Computed values

a-B0.6N0.4:H (5 at.% H, density 3.420 g/cm³) / r2SCAN with HSE06's shift (remark: a learned potential made the glass; this method failed a lab check: refractive index) / index of refraction at 633 nm: 2.731
amorphous Ge50Sb20Se30 / r2SCAN+rVV10 (remark: a learned potential made the glass) / density: 5.214 g/cm3 / elastic modulus: 41.8 GPa / mean coordination: 3.24 / mean bond length: 2.553 angstrom / formation energy: 0.000598 eV per atom
amorphous silicon boron oxide (B/(Si+B) = 0.46) / r2SCAN with HSE06's shift (remark: a learned potential made the glass) / theoretical Tauc band gap: 8.23 eV / index of refraction at 633 nm: 1.459
a-SiYAlON (18.8 at.% Si, 11.5 at.% Y, 8.1 at.% Al, 50.5 at.% O and 11.1 at.% N) / r²SCAN (remark: a learned potential made the glass) / static relative permittivity: 10.2
amorphous silicon aluminum lithium boron oxide (Al/(Si+Al+Li+B) = 0.21, Li/(Si+Al+Li+B) = 0.21, B/(Si+Al+Li+B) = 0.12) / r2SCAN with HSE06's shift (remark: a learned potential made the glass) / theoretical Tauc band gap: 6.86 eV / index of refraction at 633 nm: 1.523
amorphous silicon aluminum yttrium oxide (Al/(Si+Al+Y) = 0.39, Y/(Si+Al+Y) = 0.11) / r2SCAN with HSE06's shift (remark: a learned potential made the glass) / theoretical Tauc band gap: 6.45 eV / index of refraction at 633 nm: 1.599
a-Te-Si-Sb (21 at.% Si and 15 at.% Sb, balance Te) / r2SCAN with HSE06's shift (remark: a learned potential made the glass) / index of refraction at 1550 nm: 3.422
a-SiAlON (25.7 at.% Si, 11.5 at.% Al, 50.8 at.% O and 11.9 at.% N) / r2SCAN with HSE06's shift (remark: a learned potential made the glass) / theoretical Tauc band gap: 5.79 eV / index of refraction at 633 nm: 1.624
a-Te-S-Ge (32 at.% S and 18 at.% Ge, balance Te) / r2SCAN+rVV10 (remark: a learned potential made the glass) / density: 4.486 g/cm3 / elastic modulus: 19.6 GPa / mean coordination: 2.45 / mean bond length: 2.499 angstrom / formation energy: -0.0772 eV per atom
amorphous Ba25Pb25Te50 oxide / r2SCAN+rVV10 (remark: a learned potential made the glass) / density: 6.031 g/cm3 / elastic modulus: 31.8 GPa / average cation coordination number: 4.86 / mean bond length: 2.396 angstrom / formation energy: -1.66 eV per atom
amorphous Si58Al42 oxide / r²SCAN (remark: a learned potential made the glass) / static relative permittivity: 4.77
amorphous Sb24Ge13.5Se36.9S25.6 / HSE06 (remark: a learned potential made the glass) / theoretical band gap excluding tail states: 2.33 eV